{"compound": "am-Al2O3 with a surface OH concentration of 7.2 per nm²", "system": "surface Al atom (bonded to 5 O, and to O of the adsorbate; 1.9 Å below the adsorbate-free surface's top heavy atom) beside intact adsorbed HCOOH, adsorption density 0.90 nm⁻²", "method": "PBEsol ΔSCF on r2SCAN+rVV10 geometries", "remark": "one small patch, and a learned potential made the glass; the surface is metastable, as it has a lower form; its calibration, in a metal, may not carry over; at best metastable, as a reacted form is lower", "Al 2p3/2 BE (vs. E_vac of the adsorbate-free surface, one-point calibration to experiment) [eV]": 79.80}
{"compound": "bare NiAl(110)", "system": "surface Al atom (bonded to 6 Ni and 2 Al, and to N of the adsorbate; 0.2 Å above the adsorbate-free surface's top heavy atom) beside intact adsorbed aniline, coverage 1.08 per nm²", "method": "PBEsol ΔSCF on r2SCAN+rVV10 geometries", "remark": "its lab check passed, but had no case like this; its calibration, in a metal, may not carry over", "Al 2p3/2 core-level binding energy relative to EF (calibrated against one experimental peak) [eV]": 72.76}
{"compound": "bare RuAl(110) surface", "system": "surface Al atom (bonded to 6 Ru and 2 Al, and to O of the adsorbate; level with the adsorbate-free surface's top heavy atom; one of 2 alike) beside reacted H2O2 (split into 2 × OH (on Al and Ru)), adsorption density 1.00 nm⁻²", "method": "r2SCAN ΔSCF on r2SCAN+rVV10 geometries", "remark": "its lab check passed, but had no case like this; its calibration, in a metal, may not carry over; other products may be lower", "Al 2p3/2 core-level binding energy relative to EF (calibrated against one experimental peak) [eV]": 72.31}
{"compound": "am-SiO2 with a surface OH concentration of 4.1 per nm²", "system": "Al atom (bonded to 3 Cl, and to O of the surface) of intact adsorbed AlCl3, adsorption density 0.69 nm⁻²", "method": "HSE06 ΔSCF on r2SCAN+rVV10 geometries", "remark": "its lab check passed, but had no case like this; one small patch, and a learned potential made the glass; the surface is metastable, as it has a lower form; its calibration, in a metal, may not carry over", "Al 2p3/2 BE (vs. E_vac of the adsorbate-free surface, one-point calibration to experiment) [eV]": 81.10}
{"compound": "bare AlN(10-10)", "system": "surface Al atom (bonded to 4 N, and to Al of the adsorbate; 1.0 Å below the adsorbate-free surface's top heavy atom) beside reacted AlMe2Cl (split into CH3AlCl (on Al and N) and CH3 (on Al)), coverage 1.08 per nm²", "method": "PBEsol ΔSCF on r2SCAN+rVV10 geometries", "remark": "its lab check passed, but had no case like this; its calibration, in a metal, may not carry over; other products may be lower", "Al 2p3/2 BE (vs. E_vac of the adsorbate-free surface, one-point calibration to experiment) [eV]": 77.63}
{"compound": "F-covered Si(100)-p(2×1) with all dimers doubly occupied (one F per dimer Si)", "system": "Al atom (in C5H13AlO; bonded to 2 C and O, and to F of the surface) of reacted AlMe2(OiPr) (turned into C5H13AlFO (with F from the slab, on Si)), adsorption density 0.85 nm⁻²", "method": "r2SCAN ΔSCF on r2SCAN+rVV10 geometries", "remark": "its lab check passed, but had no case like this; its calibration, in a metal, may not carry over; other products may be lower", "Al 2p3/2 BE (vs. E_vac of the adsorbate-free surface, one-point calibration to experiment) [eV]": 79.20}
{"compound": "adsorbate-free CoSi2(111) cut to expose an intact Si-Co-Si sandwich layer", "system": "Al atom (in CH3Al; bonded to C, and to 3 Si and 3 Co of the surface) of reacted AlMe3 (split into CH3Al (on Co and Si) and 2 × CH3 (on Si)), adsorption density 0.91 nm⁻²", "method": "r2SCAN ΔSCF on r2SCAN+rVV10 geometries", "remark": "its lab check passed, but had no case like this; its calibration, in a metal, may not carry over; other products may be lower", "Al 2p3/2 core-level binding energy relative to EF (calibrated against one experimental peak) [eV]": 72.60}